{"compound": "NH2–ScSi(010) adsorption system (scandium/silicon surface termination, Miller indices in the c < a < b setting)", "method": "rev-vdW-DF2", "Bader charge on the adsorbate (net) [e]": -0.71, "ΔΦ_ads at an area of 1.16 nm² per adsorbate [eV]": -0.01, "highest unscaled harmonic adsorbate frequency ω_max [1/cm]": 3400}
{"compound": "I adatom on Si-terminated IrSi(011) (axes b < a < c) at an Si precoverage of 7.6 nm⁻²", "system": "1.57 nm² surface supercell", "method": "rev-vdW-DF2", "remark": "the surface itself rearranges", "Bader charge on the adsorbate (net) [e]": -0.45, "adsorption-induced work function change [eV]": 0.01, "highest unscaled harmonic adsorbate frequency ω_max [1/cm]": 133}
{"compound": "SiMe3(NMe2) adsorbed on Ge(111), with one H on each top Ge atom", "system": "undissociated, 0.80 molecules/nm²", "method": "r2SCAN+rVV10", "Bader charge on the adsorbate (net, positive for electron loss) [e]": 0.01, "shift in the local vacuum level above the surface upon adsorption [eV]": -0.25}
{"compound": "Rh(CH2CHCHCH2) on Rh(100)", "method": "rev-vdW-DF2", "Bader charge on the adsorbate (net) [e]": -0.03, "ΔΦ_ads at an area of 1.16 nm² per adsorbate [eV]": -0.74, "highest unscaled harmonic adsorbate frequency ω_max [1/cm]": 3087}
{"compound": "H2O2* on bixbyite In2O3(111) fluorinated with 3.4 bridging F per nm²", "system": "undissociated, 0.56 molecules/nm²", "method": "r2SCAN+rVV10", "Bader charge on the adsorbate (net, positive for electron loss) [e]": 0.00, "shift in the local vacuum level above the surface upon adsorption [eV]": 0.18}
{"compound": "H2* on Ni/Si-terminated NiSi(111) precovered with 6.9 Cl*/nm²", "system": "1.16 nm² surface supercell", "method": "rev-vdW-DF2", "Bader charge on the adsorbate (net) [e]": -0.01, "adsorption-induced work function change [eV]": 0.00, "highest unscaled harmonic adsorbate frequency ω_max [1/cm]": 4274}
{"compound": "Ru(CH2CHCHCH2)(PhEt) adsorbed on Ru(0001) precovered with 3.8 NH per nm²", "system": "1.59 nm² cell, PhEt: ethylbenzene", "method": "rev-vdW-DF2", "remark": "a bond is so stretched that an adsorbate may be little more than its pieces", "Bader charge on the adsorbate (net) [e]": -0.51, "adsorption-induced work function change [eV]": -0.65}
{"compound": "OH adsorbed on a free monolayer of MoSe2", "system": "coverage 0.66 per nm², intact", "method": "r2SCAN+rVV10", "remark": "at best metastable, as a reacted form is lower in r2SCAN+rVV10", "Bader charge on the adsorbate (net, positive for electron loss) [e]": -0.38, "shift in the local vacuum level above the surface upon adsorption [eV]": 0.02, "adsorbate spin magnetic moment from Hirshfeld partitioning (absolute value) [μB]": 0.42}
{"compound": "RuF5 adsorbed on Ru/Si-terminated CsCl-type RuSi(110) precovered with 6.2 Cl per nm²", "system": "0.97 nm² cell", "method": "rev-vdW-DF2", "remark": "the surface itself rearranges; an adsorbed state may be short-lived; the search may have missed a lower arrangement of the layer", "Bader charge on the adsorbate (net) [e]": -2.11, "adsorption-induced work function change [eV]": 0.77, "highest unscaled harmonic adsorbate frequency ω_max [1/cm]": 604}
{"compound": "Si(OEt)4 adsorbed on bare Ti(0001)", "system": "undissociated, 0.84 molecules/nm²", "method": "r2SCAN+rVV10", "remark": "the slab's magnetism is unchecked; the slab's magnetism is probably much exaggerated; at best metastable, as a reacted form is lower in r2SCAN+rVV10; some Bader basins are ill defined", "Bader charge on the adsorbate (net, positive for electron loss) [e]": -1.16}
{"compound": "CH2CH2OH adsorbed on Mo(110) precovered with 4.5 N(CH3)2 per nm²", "system": "1.12 nm² cell", "method": "rev-vdW-DF2", "remark": "the layer rearranges into a higher form than its reference, and a lower one may exist", "Bader charge on the adsorbate (net) [e]": -0.56, "adsorption-induced work function change [eV]": 0.24, "highest unscaled harmonic adsorbate frequency ω_max [1/cm]": 3652}
{"compound": "SiH(NMe2)3 adsorbed on bare wurtzite ZnO(10-10)", "system": "undissociated, 0.75 molecules/nm²", "method": "r2SCAN+rVV10", "remark": "partly dissociated, with a bond stretched by over 18%; at best metastable, as a reacted form is lower in r2SCAN+rVV10", "Bader charge on the adsorbate (net, positive for electron loss) [e]": 0.33, "shift in the local vacuum level above the surface upon adsorption [eV]": -0.67}